formula  symmetry  case  method  remark  ΔE_sub [eV]
La5Pb3  P63/mcm  La-site K (8-fold site), 1-in-20 replacement  DFT-PBEsol  doubtful: it includes the strain energy of another functional's geometry  1.2
In3AlP4  P-42m  Al-site Pb, -2.4% biaxial strain in the (001) plane, 1/4 doping  DFT (LDA)  doubtful: it includes the strain energy of another functional's geometry  2.5